DFT results

monoclinic zirconia, Al_Zr–Al_Zr pair, charge -1, spin 1/2, about C1 symmetry, nucleus: Zr with 7 O at 2.03 to 2.33 Å, 2.22 Å from the atom with the most spin; PBEsol on HSE06 geometries (remark: this charge is never the stable one; the isotropic part is numerically unsure by about 3 MHz; the isotropic part lacks core polarization); isotropic ⁹¹Zr hyperfine coupling a: -2.23 MHz